First-principles data

According to r2SCAN, a (11-20) slab of ordered In<sub>0.4</sub>Ga<sub>0.4</sub>Al<sub>0.2</sub>P (No. 160) (thickness t = 4.0 Å) has a mean distance to the nearest neighbour of 2.345 Å, a distance between the film's outermost nuclei of 2.738 Å and a shortest distance between two atoms of 2.277 Å.
At the PBEsol level, a (1 0 0) slab of CrFe<sub>4</sub> (No. 12) (thickness t = 5.7 Å) shows a mean distance to the nearest neighbour of 2.343 Å, a distance between the film's outermost nuclei of 4.412 Å and a shortest distance between two atoms of 2.297 Å.
At the PBEsol level, a (0 0 1) slab of orthorhombic dicobalt phosphide (thickness t = 9.8 Å) shows a mean distance to the nearest neighbour of 2.170 Å, a distance between the film's outermost nuclei of 8.312 Å and a shortest distance between two atoms of 2.126 Å.
According to PBE, a (010) film of SiCO4 (about 8 Å thick (on the ordered crystal's own axes), with Se for the outermost O) has a mean distance to the nearest neighbour of 1.472 Å, a height between the outermost atoms of 8.702 Å and a distance from a replaced site to the nearest atom of the rest of the film of 1.768 Å.